Simulation summary

| Crystal | Case | Functional | Remark | Result |
|---|---|---|---|---|
| melt-quenched amorphous InGaZnO₄ (quench rate 270 K/ps) | Ga atom (neighbours O at 1.84, 1.86 and 1.87 Å; H at 1.59 Å; nearest metal Zn at 2.93 Å; 1.59 Å from the defect) at an O vacancy holding one H (charge -1; as H on metal; the missing O was bonded to 2 In, 1 Ga and 1 Zn; nearest metals Ga at 1.8 Å, Zn at 1.9 Å, In at 2.3 Å, In at 3.5 Å and In at 3.6 Å) | r2SCAN ΔSCF | not checked against measurements; a learned potential made the glass; metals trap two of the electrons, and in HSE06 such forms are almost never as stable as charge +1; includes a lasting rearrangement of the glass; without the cell's charged background, about 0.2 eV higher per unit of positive charge | EB(Ga 2p) − ⟨EB(Ga 2p, defect-free film)⟩ -0.14 eV |
| CH₂CHCH₂* ⟶ CH₂CCH₂* + H* at the Ni-terminated (100) facet of δ-phase Ni₂Si (lattice constants b < a < c) | - | RPBE//rev-vdW-DF2 | - | transition-state energy relative to the adsorbed reactant 1.43 eV |
| fluorine-passivated β-Ga₂O₃(010) with 11.6 fluorine atoms per nm² | ligand transfer F* + Ga(CH3)3 → CH3* + GaF(CH3)2, which hands CH3 to a top Ga atom (originally bonded to 3 F and 2 O), lateral cell area of 1.37 nm² | HSE06-D3(BJ)//r2SCAN+rVV10 | not checked against measurements; a ligand has nearly transferred in the adsorbed state; the surface is metastable, as it has a lower form | adsorption energy before reaction (negative if bound) -1.21 eV |
| reaction Rh(acac)(cod)* → Rh(CH3C(O)CHC(CH2)O)(cod)* + H* on Rh(111) precovered with 0.6 acac per nm² | 1.57 nm² cell, acac: acetylacetonate, cod: 1,5-cyclooctadiene | r2SCAN+rVV10//rev-vdW-DF2 | the same calculation in rev-vdW-DF2 missed its lab check on clean surfaces' barriers; any barrier to entering the layer is left out; the slab's lower magnetic state isn't used | energy of the activated complex relative to the reactant in the gas phase -2.96 eV |
| amorphous In-Ga-Zn-O (In:Ga:Zn = 1:1:2) | O atom (neighbours Ga at 1.91 Å (which has 4 O), Zn at 1.93 Å (3 O), Zn at 2.01 Å (4 O); 3.32 Å from the defect) at an O vacancy (charge +1; the missing O was bonded to 1 In, 1 Ga and 2 Zn; nearest metals Zn at 1.7 Å, Zn at 2.0 Å, In at 2.3 Å, Ga at 2.9 Å and Ga at 3.7 Å) | r²SCAN | a learned potential made the glass; this form is never the stable one in HSE06 | integrated s spin density within the atom's PAW sphere 0.003 electrons; α minus β p-electron population in the atom's PAW sphere 0.041 electrons |
| silanol-terminated SiO₂(101) in the α-cristobalite structure, αOH = 4.9 OH/nm² (single silanols only) | reaction O-SiH3* + H2O2 → O-SiH2(OOH)* + H2 (co-reactant's ligand exchange; following O-H* + SiH3(NiPr2) → O-SiH3* + HNiPr2; the grafted Si is bonded to one O of the surface), 1.63 nm² slab cell | rev-vdW-DF2//r2SCAN+rVV10 | r2SCAN+rVV10 missed its lab check on barriers; a lower path may exist | ΔE‡ (from the adsorbed state) 1.20 eV; ETS − E(separated reactants) 0.52 eV; reverse reaction barrier relative to the adsorbed product state 1.59 eV |
| a-HfO₂ with 6.7 F/nm² | reaction Hf(OCH3)3* + F* → Hf vacancy + HfF(OCH3)3(g) at a top Hf atom (originally bonded to 5 F and 1 O), lateral cell area of 1.19 nm² | r2SCAN+rVV10 | not checked against measurements; one patch of a glass that a learned potential made; the surface is metastable, as it has a lower form | energy required for desorption of the etch product 5.21 eV |
| gas-phase reaction between TaBr₅ and SiH₂ yielding the insertion product Ta(SiH₂Br)Br₄ | - | collision theory for hard spheres 5 Å across | not checked against measurements; no saddle was found, and the real rate may be far lower; may be far slower at low pressure | log10 k∞ at 100 °C (upper limit, k∞ in cm³ molecule⁻¹ s⁻¹) -9.4; log10 k∞ at 200 °C (upper limit, k∞ in cm³ molecule⁻¹ s⁻¹) -9.3; log10 k∞ at 300 °C (upper limit, k∞ in cm³ molecule⁻¹ s⁻¹) -9.3; log10 k∞ at 400 °C (upper limit, k∞ in cm³ molecule⁻¹ s⁻¹) -9.3 |
| O vacancy with added H near the amorphous SiO₂/amorphous InGaZnO₄ interface | 1.3 angstroms inside the InGaZnO₄ (amorphous) from interface 1 | HSE | one site in one model; the passivant doesn't stay bonded at the defect; includes a wider rearrangement of the stack; not checked against measurements | Eb(H) at constant q = +1 (vs. free H atom, Eb > 0 means bound) 3.58 eV |
| clean RuAl(110) | C atom (bonded to 2 F and C, and to Ru of the surface; one of 2 alike) of intact adsorbed hexafluorobutadiene, surface coverage 1.00 nm⁻² | r2SCAN on r2SCAN+rVV10 geometries | at best metastable, as a reacted form is lower | ground-state QTAIM charge of C 1.02 e; final-state partial charge on C from Bader analysis, including the charge of the core hole 0.14 e; core-hole-induced increase in the adsorbate's Bader electron count (overestimates CT) 0.87 |
| zircon-type hafnium orthosilicate | P_Si center, charge -2, spin 1/2, about C1 symmetry, nucleus: O with 2 Hf at 1.93 to 2.01 Å, 2.62 Å from the atom with the most spin | PBEsol on HSE06 geometries | this charge is never the stable one | isotropic hyperfine parameter a for ¹⁷O -28.9 MHz; axial component of the ¹⁷O hyperfine tensor, (A∥ − A_iso)/2 -3.11 MHz; oxygen-17 quadrupole coupling constant (QCC) 1.22 MHz; atomic spin population (Voronoi partitioning) 0.034 electrons |
| the aqueous cleavage of the Si-O bond of Si(OSiH3)2(OH)-OSiH3 (a cluster model of SiO2) by NH2OH (by its O) | 3 further explicit waters, etchant at 1 mol/L, an alternative to the lowest path found, associative path | r2SCAN-D4/SMD//B3LYP-D4 | this method missed its lab check | Gibbs free energy of activation ΔG‡ at 25 °C for the greatest climb from the reactants or any previously reached minimum 80.1 kJ mol⁻¹ |
| H₂S on GaN(101̄0) (F on every top Ga, H on every top N, one each) | intact molecule, surface coverage 1.01 nm^-2 | RPBE-D3//r2SCAN+rVV10 | not checked against measurements | ΔE_ads (negative means binding) -0.48 eV |
| amorphous In2O3 | O atom (bonded to 3 In at 2.08 to 2.29 Å), defect-free, quenched sample 2 | LAK on r2SCAN geometries | such values missed their lab check; a learned potential made the glass; the sign means little, as η is near 1 | ¹⁷O quadrupole coupling constant (C_Q) 4.24 MHz |
| hydroxylated alpha-Al₂O₃ (0001) surface with 15.3 bridging OH groups per square nanometre | reaction O-H* + O-GaEt2* → (O)2GaEt* + C2H6 (later ligand exchange; following O-H* + GaEt3 → O-GaEt2* + C2H6; the grafted Ga is bonded to one O and one OH of the surface), 1.37 nm² slab cell | HSE06-D3(BJ)//r2SCAN+rVV10 | not checked against measurements | overall reaction energy, products separated -0.23 eV; reaction energy to separated products at the most favourable site found -0.78 eV; energy of reaction to the adsorbed products (desorption not included) -0.57 eV; energy cost of desorbing the gaseous product from the surface 0.34 eV |
| CH3NH2 adsorbed on Si-terminated C54-TiSi2(111) | - | rev-vdW-DF2 | - | change in zero-point energy upon adsorption 0.08 eV; q_ads (Bader) 0.03 e; work function change upon adsorption at one adsorbate per 1.36 nm² -0.59 eV; highest adsorbate normal-mode frequency (harmonic approximation) 3389 cm^-1 |
| diffusion of the Ge interstitial or interstitialcy along the Σ7 (321)[-111] symmetric tilt grain boundary in diamond-cubic Si | with charge 0 | GGA-PBEsol | not checked against measurements | Em along [1̄11] 1.50 eV; Em along [14̄5] 1.50 eV; lowest activation energy for migration along the boundary minus that in the bulk 0.99 eV; migration barrier in the easiest direction minus the bulk's, plus the segregation energy -1.09 eV |
| B1 zirconium mononitride | Sc_Zr center | RPBE | not checked against measurements | defect relaxation volume -1.3 Å3; strain derivative of the formation energy under tensile biaxial strain in the (001) plane 29 meV/%; strain derivative of the defect formation energy under uniaxial tension along [100] 12 meV/% |
| O vacancy with added N near the amorphous Al₂O₃/amorphous In₃GaZn₂O₈ interface | 0.4 angstroms inside the In₃GaZn₂O₈ (amorphous) from interface 1 | TASK | one site in one model; shallow levels aren't counted; the passivant doesn't stay bonded at the defect | stable charge state at the VBM of amorphous In₃GaZn₂O₈ 2 e; thermodynamically stable charge state for EF at the a-In₃GaZn₂O₈ CBM -1 e |
| gaseous GaMe(NMe2)2⁺ | doublet, cation of: bis(dimethylamido)(methyl)gallium | ωB97X-D3(BJ) | - | energy of zero-point vibrations 5.451 eV |
| a single Mo adatom on W(110) with Pb in a quarter of its top layer | - | r2SCAN+rVV10 | the adatom is metastable, as it's lower once it enters or rearranges the surface; the added element's arrangement is assumed | energy change on swapping places with a surface atom -2.361 eV |
| reaction MoCp(CO)2(NO)* → MoCp(CO)2* + NO* on Mo(321) | - | rev-vdW-DF2 | this method puts whole depositions too far uphill | reaction energy for separately adsorbed reactants and products -0.19 eV |
| bare Ru(0001) surface | reaction [C6H17N2Si]* + CoCp(CO)2 → [C6H17N2Si]Co(C5H5)(CO)* + CO (CoCp(CO)2 = dicarbonyl(cyclopentadienyl)cobalt) at a full inhibitor layer of bis(dimethylamino)dimethylsilane (bound by SiMe2(NMe2)2 → SiC6H17N2* + ½ H2; 1.9 per nm²), 1.57 nm² surface unit cell, gas-phase pressure of 10 Pa | transition-state theory on optB88-vdW//r2SCAN+rVV10 | not checked against measurements; its electronic state is in doubt; with estimated vibrations | decadic logarithm of the rate coefficient in s⁻¹ for reaction out of the adsorbed state at 250 °C -5.7 |
| cleavage of the Si–O bond in Si(OH)₂F-OH by aqueous H₃PO₄ | explicit solvation by 3 further H2O, 1 mol dm⁻³ etchant, by an associative mechanism | PBE0-D3(BJ)/SMD//B3LYP-D4 | this method missed its lab check; in ωB97M-V/SMD it lies below a neighboring minimum, so is no barrier from that side | Gibbs free energy of the second transition state (H transfer) relative to the separated reactants at 25 °C 25.5 kJ mol⁻¹ |